Simulation summary

compound  system  functional  remark  result
the aqueous cleavage of the Sc-O bond of ScCl2(H2O)-OSc(OH)2(H2O) (a cluster model of Sc2O3) by H3PO4  3 further explicit waters, etchant at 1 mol/L, a path on which the metal first binds the new group  r2SCAN-D4/SMD//B3LYP-D4  this method missed its lab check; includes the metal's uptake of water; the metal may hold too few waters; forms with a further bridge, which can be much lower, were left out  Gibbs free energy of the reactant complex relative to the separated reactants at 25 °C -110.4 kJ/mol; Gibbs free energy of the first transition state (Sc-O bond formation) relative to the separated reactants at 25 °C -99.4 kJ/mol; G$_{rel}$ of the 1st intermediate (intact bond, new metal-bound group other than H2O, T = 25 °C, referenced to separated reactants) -153.2 kJ/mol; second-intermediate free energy referenced to the free reactants (bond not yet broken, entering group other than water bonded to the metal, 25 °C) -126.2 kJ/mol; TS3 free energy vs. free reactants (Sc-O bond rupture, 25 °C) -116.0 kJ/mol; ΔG$_{PC}$ relative to isolated reactants (T = 25 °C) -132.3 kJ/mol
the aqueous oxidation of the Si-Si bond of Si(SiH3)(OH)2-SiH3 (a cluster model of silicon) by H2O2  no further explicit waters, etchant at 1 mol/L, one-step oxidation  LC-ωPBE-D3(BJ)/SMD//B3LYP-D4  this method missed its lab check  Gibbs free energy of the reactant complex relative to the separated reactants at 25 °C 23.8 kJ/mol; ΔG‡ (separated-reactant reference), 2 Si-O bonds form while Si-Si and O-O break and H transfers, 25 °C 162.7 kJ/mol; ΔG$_{PC}$ relative to isolated reactants (T = 25 °C) -526.6 kJ/mol
Si–Si bond rupture on H₂O attack in aqueous medium (silicon represented by the cluster Si(SiH$_3$)(OH)$_2$–SiH$_3$)  associative mechanism, in pure water, 6 extra water molecules treated explicitly  LC-ωPBE-D3(BJ)/SMD//B3LYP-D4  this method missed its lab check  Gibbs free energy of the reactant complex relative to the separated reactants at 25 °C 10.0 kJ/mol; G$_{rel}$ of the 1st intermediate (adduct, T = 25 °C, referenced to separated reactants) 77.8 kJ/mol; Gibbs free energy of TS2 (Si–Si bond cleavage) relative to the separated reactants at 25 °C 92.6 kJ/mol; G(INT2) − G(separated reactants) at 25 °C (bond broken, new group on the center) 75.2 kJ/mol; TS3 free energy referenced to the free reactants (H transfer, 25 °C) 73.2 kJ/mol; ΔG$_{PC}$ relative to isolated reactants (T = 25 °C) -89.5 kJ/mol
hydrolysis of Si(CH$_2$Cl)(CH$_3$)$_2$-OSiH$_3$ at the Si-O bond by H2O with H$_3$PO$_4$ as helper, in water (cluster model of a silylated oxide or low-k film)  direct mechanism with no adduct intermediate, 3 additional explicit waters, etchant concentration 1 mol/L  r2SCAN-D4/SMD//B3LYP-D4  this method missed its lab check  Gibbs free energy of the reactant complex relative to the separated reactants at 25 °C 19.7 kJ/mol; activation free energy with respect to the isolated reactants at 25 °C (Si–O scission with new Si–O bond formation and 4 H transfers) 102.7 kJ/mol; ΔG$_{PC}$ relative to isolated reactants (T = 25 °C) 28.6 kJ/mol